- tetragonal AsSU in I4/mmm, no. 139: DFT-LDA N(E) within ~0.2 eV of EF 1.700 states/eV per atom, spin polarisation near the Fermi level 66.05 %, highest spin moment of any atom 1.637 μB [experiment: AsSU (P4/nmm): ordered moment 1.14 μB (for U, neutron diffraction)]
- monoclinic BiIn3Sn in C2/m, no. 12: GGA-PBEsol (remark: doubtful) N(E) within ~0.2 eV of EF 0.465 states/eV per atom
- orthorhombic Al3Cu2Hf2NiSc in Amm2, no. 38: r2SCAN+rVV10 N(E) within ~0.2 eV of EF 0.551 states/eV per atom
- tetragonal Ge2NbTi2(100) surface in P4/mbm, no. 127, 10.2 Å thick: DFT-LDA N(E) within ~0.2 eV of EF 0.885 states/eV per atom
- tetragonal CaLa4Zn5(110) surface in P4/mmm, no. 123, 10.4 Å thick: r2SCAN meta-GGA N(E) within ~0.2 eV of EF 0.733 states/eV per atom
- hexagonal AmCl3 in P6_3/m, no. 176: OFR2 (remark: doubtful) N(E) within ~0.2 eV of EF 1.542 states/eV per atom, spin polarisation near the Fermi level 100 %
- Sc4SiTe3 in I4/mmm, (100) surface, 5.7 Å film: r2SCAN meta-GGA N(E) within ~0.2 eV of EF 0.566 states/eV per atom
- orthorhombic Cu2GaNi3(100) surface in Cmmm, no. 65, 5.5 Å thick: HSE06 hybrid DFT (remark: doubtful) N(E) within ~0.2 eV of EF 0.373 states/eV per atom
- SnTe3 in P4/nmm: r2SCAN+SOC N(E) within ~0.2 eV of EF 0.417 states/eV per atom
- orthorhombic C2V3(010) surface in Cmcm, no. 63, 18.6 Å thick: GGA-PBEsol N(E) within ~0.2 eV of EF 0.562 states/eV per atom
- monoclinic Sb6Sc5Zr(010) surface in C2/m, no. 12, 6.1 Å thick: HSE06 hybrid DFT N(E) within ~0.2 eV of EF 0.501 states/eV per atom
- tetragonal AuHf2Rh2(100) surface in P4/mbm, no. 127, 11.0 Å thick: GGA-PBEsol (remark: doubtful) N(E) within ~0.2 eV of EF 0.538 states/eV per atom